DFT results

formula  symmetry  method  remark  energy of formation [eV per atom]  measured
C2H10N2Se5  P21212  LAK  doubtful: it includes the strain energy of another functional's geometry  -0.1  -
ScAu6Bi  P4/mmm  LDA  doubtful: it includes the strain energy of another functional's geometry  -0.3  -
Ga4Al3N4As3  R3m  PBEsol  -  -0.3  -
ordered Sn0.25Si0.75  P-4m2  SCAN+rVV10  -  0.1  -
V2Re7  P-3m1  r²SCAN  -  -0.1  -
HSbTe2  C2/m  SCAN  doubtful: it includes the strain energy of another functional's geometry  0.1  -
V6WFe  Amm2  PET-OMat-S (machine-learned potential)  -  -0.1  -
Ti2WCo3AlGe2  Pm  BEEF-vdW  doubtful: it includes the strain energy of another functional's geometry  -0.3  -
Cu2ZnGeTe4  Aem2  MACE-MPA-0 (machine-learned potential)  -  -0.2  -
AgCu3Se2  C2/m  r²SCAN  -  -0.1  -
NiPtAl2  P4/mmm  RPA@r2SCAN  -  -0.8  -
Hf2ScN  P63/mmc  PET-OMat-S (machine-learned potential)  -  -0.9  -
potassium oxide  Pnma  MACE-MPA-0 (machine-learned potential)  -  -1.1  K2O (anti-fluorite, Fm-3m): formation enthalpy = -86.4 kcal/mol (298 K)
ordered Cd0.4Zn0.6S0.2Te0.8  R3m  MS2  doubtful: it includes the strain energy of another functional's geometry  -0.4  -
triclinic strontium magnesium molybdate  -  WC  doubtful: it includes the strain energy of another functional's geometry  -2.8  -
Sc6MnTeSe  P-62m  MACE-MPA-0 (machine-learned potential)  -  -0.7  -
Al2CS  I-42d  HSE06  -  -0.7  -
MoCr4Al  F-43m  r²SCAN  -  0.1  -
ordered Ti2IrSi1.5Ge0.5  Amm2  HSE06  -  -1.0  -
LaYMn2Al6  Fm-3m  r²SCAN  -  -0.2  -
HfSi4C4Sn  Cm  r²SCAN  -  0.1  -
IrPtCu3Al5  P4mm  HSE06  doubtful: it includes the strain energy of another functional's geometry  -0.6  -
FeNi4In5  P4/mmm  r²SCAN  -  0.0  -
TaRh5  Cmmm  LDA  doubtful: it includes the strain energy of another functional's geometry  -0.4  -